Calculated properties

N on O's site near the interface of amorphous SiO2 on amorphous InGaZnO4 (model 2), 3.5 Å into the amorphous InGaZnO4 from interface 1; HISS (remark: one site in one model; the glass itself may hold the carrier; includes a wider rearrangement of the stack; an unsure charge correction; the same calculation in HSE06 missed its lab check); Fermi level above the amorphous InGaZnO₄ VBM at which charge states +5 and -1 have equal formation energy 2.73 eV